First-principles data

## Ge(001)-2x1:Cl, reaction Ge2H6(g) + Cl* → GeH3* + GeH3Cl(g) (exchange with a surface group; the two bonds swap partners) at a surface Ge atom, 2.56 nm² surface cell
ωB97M-V//r2SCAN+rVV10 results
remark: not checked against measurements; a higher saddle may lie on the way; the saddle covers only a later part of the step
activation barrier relative to the adsorbed state: 1.98 eV
ΔETS with reactants at infinite separation as reference: 1.70 eV
energetic span δE, max(Ej − Ei) with state j after state i, desorption included: 1.98 eV

## α-cristobalite SiO2(101) with 4.9 single silanols per nm², etch step (*NH)2(*O)SiF + HF(g) + HF(g) → (*NH)2SiF2 + *OH + HF(g) (HF breaking the Si-O back bond, with a second HF as the proton's relay; NH in place of two of the site's O neighbours), 1.63 nm² cell
HSE06-D3(BJ)//r2SCAN+rVV10 results
remark: r2SCAN+rVV10 missed its lab check on barriers; a higher saddle may lie on the way; the saddle covers only a later part of the step
activation barrier relative to the adsorbed reactants: 2.09 eV
saddle-point energy relative to the separated-reactant asymptote: 0.78 eV

## Si(100)(2×1) with two H atoms per dimer (one on each Si), etch step (*Si)2(*SiH)SiH + H(g) → (*Si)(*SiH)SiH2 + *Si• (H• breaking the Si-Si back bond; biaxially strained by +2%), 1.23 nm² surface cell
r2SCAN+rVV10 results
remark: this method missed its lab check on barriers; for an etchant aimed at that atom, though a free one may go elsewhere; no saddle was found; semilocal DFT tends to lower or remove radicals' barriers
activation energy Ea referenced to the path's starting point: 0.00 eV

## Si(001)-2×1 surface with a single subsurface Ge atom beneath the reactive site, otherwise clean, reaction GeH3* → GeH2* + H* (decomposition of an adsorbed fragment; the group's H moves to a surface Si atom that is two bonds from its site) at the two atoms of one dimer (Si-GeH3 and Si-H), 2.36 nm² surface cell
rev-vdW-DF2//r2SCAN+rVV10 results
remark: r2SCAN+rVV10 missed its lab check on barriers; a lower path may exist; may be too high, as neighbouring dimers tilt alike at a saddle
Ea: 0.68 eV
barrier for the reverse reaction: 0.25 eV